DFT results

gaseous Ge2H6⁻, doublet, anion of: digermane; ωB97X-D3(BJ) (remark: the ion is at best metastable); Hirshfeld charge on the central germanium -0.10 e; lowest Hirshfeld charge of any monatomic H ligand on the Ge centre -0.15 e; highest Hirshfeld charge on a terminal H atom bonded to the central Ge -0.12 e; Hirshfeld charge on the germyl ligand -0.50 e; Hirshfeld spin population on the central Ge atom 0.36; lowest net Hirshfeld spin on a single-atom hydrogen ligand of the germanium center 0.01